HSE06-D3(BJ)//r²SCAN+rVV10 run on clean (110)-oriented GaAs surface, reaction Mg (adatom) + Ga (top layer) → Mg (top layer) + Ga (adatom) (incorporation of an adatom), surface cell area 1.35 nm² (remark: not checked against measurements) finished: ΔE_inc (negative if favourable) = -0.41 eV